Simulation summary

N$_2$O adsorbed on the Mo(110) surface precovered with 1.7 × 10^14 C$_6$H$_6$/cm², A = 1.75 nm² | RPBE//rev-vdW-DF2 (remark: the same calculation in rev-vdW-DF2 missed its lab check on clean surfaces; an adsorbed state may be short-lived; it may split as it lands) | adsorption energy (negative if bound) -1.73 eV
adsorbed SiH$_2$I$_2$ on rutile TiO$_2$(110) after chlorination to 2.6 terminal plus 2.6 bridging Cl per nm², not dissociated, surface concentration 0.87E14 cm-2 | r2SCAN+rVV10 (remark: not checked against measurements; depends on the slab's thickness) | adsorption energy (negative if bound) -0.81 eV
HCOOH on the bare nickel (111) surface, not dissociated, surface concentration 1.20E14 cm-2 | vdW-DF2 (remark: the same calculation in r2SCAN+rVV10 missed its lab check) | adsorption energy (negative if bound) -0.46 eV
H$_2$ on the bare copper (100) surface, not dissociated, surface concentration 0.99E14 cm-2 | rev-vdW-DF2 (remark: the same calculation in r2SCAN+rVV10 missed its lab check) | adsorption energy (negative if bound) -0.04 eV
SiMe3(NHSiMe3) adsorbed on hydroxylated bixbyite In2O3(111), with 3.4 bridging OH per nm², coverage 0.56 per nm², intact | rev-vdW-DF2//r2SCAN+rVV10 (remark: not checked against measurements) | adsorption energy (negative if bound) -0.86 eV
Si$_2$Cl$_6$ on amidinate-precovered (1.3 iPr-amd nm⁻²) Si-terminated CoSi$_2$(111), 1.49 nm² cell, iPr-amd: N,N'-diisopropylacetamidinate | rev-vdW-DF2 (remark: this method missed its lab check on clean surfaces) | adsorption energy (negative if bound) -0.52 eV
SiH2I2 adsorbed on bare wurtzite ZnO(10-10), coverage 0.75 per nm², intact | rev-vdW-DF2//r2SCAN+rVV10 (remark: not checked against measurements; at best metastable, as a reacted form is lower in r2SCAN+rVV10) | adsorption energy (negative if bound) -0.93 eV
α-cristobalite SiO$_2$(101) with 4.9 Si-H per nm² and adsorbed WF$_6$, not dissociated, surface concentration 0.61E14 cm-2 | r2SCAN+rVV10 (remark: not checked against measurements) | adsorption energy (negative if bound) -0.28 eV
MoO2Cl2 adsorbed on fluorinated MgO(111), with 13.1 bridging F per nm², coverage 1.09 per nm², intact | r2SCAN+rVV10 (remark: not checked against measurements) | adsorption energy (negative if bound) -0.37 eV
freestanding WSe$_2$ monolayer with adsorbed SiHCl$_3$, not dissociated, surface concentration 0.66E14 cm-2 | ωB97M-V//r2SCAN+rVV10 (remark: not checked against measurements) | adsorption energy (negative if bound) -0.46 eV
H$_2$/H-covered δ-Ni$_2$Si(100) (b < a < c, Ni-terminated, 11.5 H/nm²), A = 1.05 nm² | optB88-vdW//rev-vdW-DF2 (remark: the same calculation in rev-vdW-DF2 missed its lab check on clean surfaces) | adsorption energy (negative if bound) -0.17 eV | change in adsorption energy from the clean surface (positive if weaker) 0.35 eV
NO on O-precovered Rh(111) (9.9 O/nm²), A = 1.01 nm² | RPBE//rev-vdW-DF2 (remark: the same calculation in rev-vdW-DF2 missed its lab check on clean surfaces; the layer rearranges into a higher form than its reference, and a lower one may exist; the search may have missed a lower arrangement of the layer) | adsorption energy (negative if bound) -0.97 eV | change in adsorption energy from the clean surface (positive if weaker) 1.03 eV
Zr(NMe2)4 adsorbed on bare TiN(111), ending in Ti, not dissociated, surface concentration 0.68E14 cm-2 | vdW-DF2 (remark: the same calculation in r2SCAN+rVV10 missed its lab check; at best metastable, as a reacted form is lower in r2SCAN+rVV10) | adsorption energy (negative if bound) -2.13 eV
SiH3Cl adsorbed on Ni/Si-terminated NiSi(111) precovered with 1.7 CH2CHCH2 per nm², 1.16 nm² cell | RPBE//rev-vdW-DF2 (remark: the same calculation in rev-vdW-DF2 missed its lab check on clean surfaces) | adsorption energy (negative if bound) 0.23 eV
RuCp2 adsorbed on hydroxylated monoclinic ZrO2(-111), with 2.3 terminal OH, 2.3 bridging OH and 2.3 H2O per nm², not dissociated, surface concentration 0.75E14 cm-2 | RPBE-D3//r2SCAN+rVV10 (remark: not checked against measurements) | adsorption energy (negative if bound) -0.81 eV
MoCl$_5$ on the Ge(100)-(2×1):Cl surface, one Cl on every dimer atom, not dissociated, surface concentration 0.78E14 cm-2 | HSE06-D3//r2SCAN+rVV10 (remark: not checked against measurements) | adsorption energy (negative if bound) -0.52 eV